Simulation summary

We ran LAK on r2SCAN geometries on an In atom (bonded to 6 O at 2.07 to 2.41 Å) in In-Ga-O in the amorphous phase (In:Ga at. ratio 1:1) (defect-free, quenched sample 1) (remark: such values missed their lab check, which had only other elements; a learned potential made the glass; the sign means little, as η is near 1) and found that its ¹¹⁵In quadrupolar coupling constant C_Q is 199 MHz.
When an In atom (bonded to 5 O; 3.90 Å from the defect) at an O vacancy holding one H (charge -1; as H on metal; the missing O was bonded to 1 Ga and 3 Zn; nearest metals Ga at 1.7 Å, Zn at 1.8 Å, Zn at 2.1 Å, Ga at 3.7 Å and In at 3.7 Å) in underdense amorphous InGaZnO$_4$ of density 4.75 g/cm³ is calculated with LAK on r2SCAN geometries (remark: such values missed their lab check, which had only other elements; a learned potential made the glass; it may ionize in a larger cell; metals trap two of the electrons, and in HSE06 such forms are almost never as stable as charge +1), the ¹¹⁵In quadrupolar coupling constant C_Q is -263 MHz.
When an In atom (with a share of the trapped electrons; neighbours O at 2.05, 2.14, 2.18 and 2.20 Å; nearest metal In at 2.78 Å; 4.86 Å from the defect) at interstitial H (charge -1; as a hydroxyl; nearest metals Ga at 2.4 Å, In at 2.5 Å, Ga at 2.6 Å, In at 2.6 Å and In at 2.7 Å) in In-Ga-O in the amorphous phase (In:Ga at. ratio 2:1) is calculated with LAK on r2SCAN geometries (remark: such values missed their lab check, which had only other elements; a learned potential made the glass; metals trap two of the electrons, and in HSE06 such forms are almost never as stable as charge +1), the ¹¹⁵In quadrupolar coupling constant C_Q is -130 MHz and the quadrupolar asymmetry parameter η$_Q$ is 0.75.
When an In atom (bonded to 5 O; to 6 O without the defect; 2.49 Å from the defect) at an O vacancy (charge 0; the missing O was bonded to 2 In, 1 Ga and 1 Zn; nearest metals In at 1.7 Å, Zn at 1.9 Å, In at 2.5 Å, Ga at 2.6 Å and Zn at 3.5 Å) in a-In–Ga–Zn–O with cation ratio In:Ga:Zn = 4:2:3 is calculated with DFT (r2SCAN) (remark: such values missed their lab check, which had only other elements; a learned potential made the glass; it may ionize in a larger cell), the ¹¹⁵In quadrupolar coupling constant C_Q is -212 MHz and the quadrupolar asymmetry parameter η$_Q$ is 0.67.
When an In atom (bonded to 5 O at 2.09 to 2.32 Å) in In-Ga-O in the amorphous phase (In:Ga at. ratio 3:1) (defect-free, quenched sample 4) is calculated with DFT (r2SCAN) (remark: such values missed their lab check, which had only other elements; a learned potential made the glass), the ¹¹⁵In quadrupolar coupling constant C_Q is -131 MHz and the quadrupolar asymmetry parameter η$_Q$ is 0.36.
We ran HSE06 on r2SCAN geometries on an In atom (bonded to 5 O at 2.09 to 2.27 Å) in a-In–Ga–Zn–O with cation ratio In:Ga:Zn = 5:1:3 (defect-free, quenched sample 1) (remark: such values missed their lab check, which had only other elements; a learned potential made the glass; the sign means little, as η is near 1) and found that its ¹¹⁵In quadrupolar coupling constant C_Q is 234 MHz.
We ran DFT (r2SCAN) on an In atom (bonded to 5 O at 2.05 to 2.37 Å) in amorphous-phase In$_2$O$_3$ (defect-free, quenched sample 4) (remark: such values missed their lab check, which had only other elements; a learned potential made the glass) and found that its ¹¹⁵In quadrupolar coupling constant C_Q is -325 MHz and its quadrupolar asymmetry parameter η$_Q$ is 0.68.
We ran LAK on r2SCAN geometries on an In atom (bonded to 5 O; 2.96 Å from the defect) at interstitial H (charge -1; as H on metal; nearest metals Zn at 1.6 Å, Ga at 1.8 Å, In at 3.0 Å, In at 3.2 Å and Zn at 3.3 Å) in a-In–Ga–Zn–O with cation ratio In:Ga:Zn = 2:1:1 (remark: such values missed their lab check, which had only other elements; a learned potential made the glass; usually not the lowest form at this charge) and found that its ¹¹⁵In quadrupolar coupling constant C_Q is 266 MHz.
When an In atom (bonded to 5 O and 1 H; to 5 O without the defect; 2.02 Å from the defect) at interstitial H (charge -1; as H on metal; nearest metals In at 1.8 Å, In at 2.0 Å, In at 2.4 Å, In at 3.2 Å and In at 3.6 Å) in a-In–Ga–Zn–O with cation ratio In:Ga:Zn = 4:1:1 is calculated with HSE06 on r2SCAN geometries (remark: such values missed their lab check, which had only other elements; a learned potential made the glass; the structure isn't a minimum in HSE06; usually not the lowest form at this charge; includes a lasting rearrangement of the glass), the ¹¹⁵In quadrupolar coupling constant C_Q is 300 MHz.
When an In atom (bonded to 4 O; to 5 O without the defect; 2.31 Å from the defect) at an O vacancy holding one H (charge +1; as H on metal; the missing O was bonded to 3 In; nearest metals In at 1.8 Å, In at 2.2 Å, In at 2.3 Å, In at 3.2 Å and In at 3.6 Å) in a-In–Ga–Zn–O with cation ratio In:Ga:Zn = 10:1:1 is calculated with DFT (r2SCAN) (remark: such values missed their lab check, which had only other elements; a learned potential made the glass), the ¹¹⁵In quadrupolar coupling constant C_Q is -292 MHz and the quadrupolar asymmetry parameter η$_Q$ is 0.34.
When an In atom (with a share of the trapped electrons; neighbours O at 2.13, 2.17 and 2.18 Å; nearest metal In at 2.87 Å; 2.81 Å from the defect) at interstitial H (charge -1; as a hydroxyl; nearest metals Zn at 2.5 Å, Ga at 2.5 Å, In at 2.7 Å, In at 2.8 Å and Ga at 3.0 Å) in amorphous In-Ga-Zn oxide (In:Ga:Zn = 3:2:1) is calculated with LAK on r2SCAN geometries (remark: such values missed their lab check, which had only other elements; a learned potential made the glass; metals trap two of the electrons, and in HSE06 such forms are almost never as stable as charge +1; the sign means little, as η is near 1), the ¹¹⁵In quadrupolar coupling constant C_Q is -253 MHz and the quadrupolar asymmetry parameter η$_Q$ is 0.82.
When an In atom (bonded to 6 O; 3.39 Å from the defect) at interstitial H (charge -1; as H on metal; nearest metals In at 1.8 Å, In at 2.0 Å, In at 2.8 Å, In at 3.0 Å and In at 3.4 Å) in a-In–Ga–Zn–O with cation ratio In:Ga:Zn = 3:1:2 is calculated with DFT (r2SCAN) (remark: such values missed their lab check, which had only other elements; a learned potential made the glass; usually not the lowest form at this charge; includes a lasting rearrangement of the glass), the ¹¹⁵In quadrupolar coupling constant C_Q is 208 MHz and the quadrupolar asymmetry parameter η$_Q$ is 0.51.
When an In atom (bonded to 4 O at 2.00 to 2.11 Å) (the lower in coupling of 2 such) in a-In–Ga–Zn–O with cation ratio In:Ga:Zn = 2:1:2 (defect-free, quenched sample 1) is calculated with DFT (r2SCAN) (remark: such values missed their lab check, which had only other elements; a learned potential made the glass), the ¹¹⁵In quadrupolar coupling constant C_Q is -253 MHz and the quadrupolar asymmetry parameter η$_Q$ is 0.83.
When an In atom (bonded to 5 O at 2.07 to 2.18 Å) in In-Zn-O in the amorphous phase (In:Zn at. ratio 1:1) (defect-free, quenched sample 3) is calculated with LAK on r2SCAN geometries (remark: such values missed their lab check, which had only other elements; a learned potential made the glass), the ¹¹⁵In quadrupolar coupling constant C_Q is 277 MHz.
We ran LAK on r2SCAN geometries on an In atom (bonded to 5 O; to 4 O without the defect; 3.44 Å from the defect) at interstitial H (charge -1; as H on metal; nearest metals Zn at 1.7 Å, Zn at 1.7 Å, Ga at 2.8 Å, Zn at 3.0 Å and In at 3.1 Å) in a-In–Ga–Zn–O with cation ratio In:Ga:Zn = 5:1:6 (remark: such values missed their lab check, which had only other elements; a learned potential made the glass; usually not the lowest form at this charge) and found that its ¹¹⁵In quadrupolar coupling constant C_Q is 262 MHz.
When an In atom (bonded to 5 O; 3.32 Å from the defect) at interstitial H (charge +1; as a hydroxyl; nearest metals Zn at 2.3 Å, In at 2.5 Å, Zn at 2.6 Å, In at 2.6 Å and In at 2.8 Å) in a-In–Ga–Zn–O with cation ratio In:Ga:Zn = 2:2:1 is calculated with HSE06 on r2SCAN geometries (remark: such values missed their lab check, which had only other elements; a learned potential made the glass), the ¹¹⁵In quadrupolar coupling constant C_Q is -182 MHz.
When an In atom (bonded to 5 O; to 6 O without the defect; 2.46 Å from the defect) at an O vacancy holding one H (charge +1; as H on metal; the missing O was bonded to 2 In and 2 Zn; nearest metals Zn at 1.9 Å, In at 2.1 Å, In at 2.5 Å, Zn at 3.0 Å and Ga at 3.4 Å) in a-In–Ga–Zn–O with cation ratio In:Ga:Zn = 1:1:2 is calculated with LAK on r2SCAN geometries (remark: such values missed their lab check, which had only other elements; a learned potential made the glass), the ¹¹⁵In quadrupolar coupling constant C_Q is -249 MHz.
We ran DFT (r2SCAN) on an In atom (bonded to 5 O; to 6 O without the defect; 2.04 Å from the defect) at an O vacancy (charge 0; the missing O was bonded to 2 In and 1 Ga; nearest metals In at 1.6 Å, Ga at 1.9 Å, In at 2.0 Å, Ga at 3.2 Å and Ga at 3.2 Å) in amorphous In-Ga-Zn oxide (In:Ga:Zn = 1:3:2) (remark: such values missed their lab check, which had only other elements; a learned potential made the glass; the sign means little, as η is near 1) and found that its ¹¹⁵In quadrupolar coupling constant C_Q is 139 MHz and its quadrupolar asymmetry parameter η$_Q$ is 0.91.
When an In atom (bonded to 6 O at 2.12 to 2.29 Å) in In-Ga-O in the amorphous phase (In:Ga at. ratio 1:2) (defect-free, quenched sample 2) is calculated with DFT (r2SCAN) (remark: such values missed their lab check, which had only other elements; a learned potential made the glass), the ¹¹⁵In quadrupolar coupling constant C_Q is 197 MHz and the quadrupolar asymmetry parameter η$_Q$ is 0.85.